Computed values

According to HSE06-D3(BJ)//r²SCAN+rVV10, WOCl4 adsorbed on a full inhibitor layer of (dimethylamino)trimethylsilane (bound by SiMe3(NMe2) + H* → SiC3H9* + C2H7N; 2.7 per nm²), less one molecule per cell, on a-Al2O3 slab with 7.2 surface OH per nm² (in-plane cell area 1.11 nm²) (remark: not checked against measurements; one patch of a glass that a learned potential made; the adsorbed precursor has a lower state, perhaps behind a barrier; the slab has a lower form) has a molecular adsorption energy, E(surface + molecule) − E(surface) − E(molecule) of -1.53 eV.
According to transition-state theory on rev-vdW-DF2//r²SCAN+rVV10, (1-ethyl-1,4-cyclohexadiene)(ethylbenzene)ruthenium adsorbed on bare a-HfO2 (10 Pa gas pressure, 1.19 nm² cell) (remark: this method missed its lab check on desorption; one patch of a glass that a learned potential made) has a log10 θeq of the intact molecule at 250 °C, neglecting reactions of -1.9.